Within r2SCAN+rVV10, a C atom (in C6H18N3Ti; bonded to 3 H and N; C-N 1.46 Å) of the adsorbed product of the step Ti(NMe2)4 → Ti(NMe2)3* + NMe2* on bare (101̄0) face of AlN (coverage = 1.08/nm2) (remark: the product may have lower forms) is found to have a min. C-H bond distance of 1.08 Å, a longest C–H bond of 1.10 Å and a perpendicular height above the outermost heavy atom of the adsorbate-free substrate of 2.7 Å. An In atom (bonded to 6 O; 3.91 Å from the defect) at an O vacancy with one H 2.5 Å away (charge -1; as H on metal; the missing O was bonded to 2 In and 1 Ga; the metals nearest to the vacant site are In at 1.4 Å, Ga at 1.6 Å, In at 2.2 Å, In at 3.2 Å and In at 3.5 Å) in amorphous phase of In-Ga-Zn-O with 10:1:1 cation stoichiometry was studied in r²SCAN (remark: not checked against measurements; a learned potential made the glass; metals trap two of the electrons, and in HSE06 such forms are almost never as stable as charge +1; without the cell's charged background, about 0.2 eV higher per unit of positive charge; with the core hole its sign may differ), where its In 1s binding energy shift in the initial-state approximation, relative to the In mean in the pristine film equals 0.29 eV and its initial-state indium 1s core-electron binding energy minus that of the same atom without the defect equals 0.13 eV. Within rev-vdW-DF2, the band of the antisymmetric deformation of CH3 bonded to O (2 modes per cell) at the reacting site after the step O-H* + SiMe3(OMe) → O-SiMe2(OMe)* + CH4 on α-cristobalite SiO2(101) with 4.9 single silanols per nm² (1.6 nm² cell) (remark: not checked against measurements; the product may have lower forms) is found to have an integrated IR absorption intensity per cell, polarised along the surface normal of 1.2 km/mol. diffusion of nitrogen along a Σ7 (321)[1̄11] symmetrical tilt grain boundary in face-centered cubic iridium was studied in PBEsol (remark: the same calculation in r2SCAN missed its lab check), where its energy of N in the substitutional position above its ground-state configuration there equals 0.66 eV and its excess energy of N on an interstitial site over the most favorable N configuration there equals 0.00 eV. A surface Ga atom (bonded to 3 N, and to I of the adsorbate; level with the adsorbate-free surface's top heavy atom) beside reacted SiH2I2 (split into H2ISi (on Ga and N) and I (on Ga)) on bare (101̄0) face of GaN (coverage = 1.01/nm2) was studied in PBEsol ΔSCF on r2SCAN+rVV10 geometries (remark: its lab check passed, but had no case like this; its calibration, in a metal, may not carry over; other products may be lower), where its Ga 2p3/2 core-level binding energy (CLBE, from the surface's pre-adsorption vacuum level, aligned to one measured peak) equals 1122.34 eV. Within LDA on r2SCAN+rVV10 geometries, a shorted capacitor of polar (Pca21) Hf0.5Zr0.5O2 (001) between W(110) electrodes (8 cation planes thick, ordered alloy, bcc W strained to fit the film, abrupt single-domain model, polarization counted from cubic fluorite, with 1/2 F added for each outermost cation at its top interface, polarized away from the top interface) (remark: not checked against measurements) is found to have an E_⊥ in the film (normal to the film plane, negative if opposing P) of 3.4 MV/cm. the intermediate in the aqueous cleavage of the Si-N bond of Si(SiH3)3-NHSiH3 (a cluster model of silicon-rich nitride) by HF (3 further explicit waters, etchant at 1 mol/L, associative path; at this point: adduct) was studied in ωB97M-V/SMD//B3LYP-D4, where its Si-N Wiberg bond order (bond to the leaving group) equals 0.33, its IAO partial charge of the central Si equals 0.48 e, its IAO charge q(N) of the leaving atom equals -0.96 e and its new-bond Si–F Wiberg index equals 0.40. V-substituted TiO₂ (rutile phase, 4 V replacing Ti, 1 Ti vacancy, 12 f.u. cell) (stress-free P1 phase, most stable arrangement tested, ideal rutile frame with a ≤ b, single-domain state at fixed strain and 0 K) was studied in LDA (remark: the same calculation in r2SCAN+rVV10 missed its lab check; the cell is polar, so this may be a frozen ferroelectric's response; undoped rutile TiO2 comes out much too soft), where its ε_r along c between E = −1 and +1 MV/cm equals 122, its induced polarization P_ind at E = 1 MV/cm (along c, stiffer polarity) equals 10.58 μC/cm², its stored energy per unit volume at 1 MV/cm applied along c in the stiffer sense equals 5.20 J/cm³, its polarization change ΔP from 0 to 1 MV/cm along the softer of the ±c directions equals 10.80 μC/cm² and its stored energy density at 1 MV/cm along c (softer field polarity) equals 5.36 J/cm³.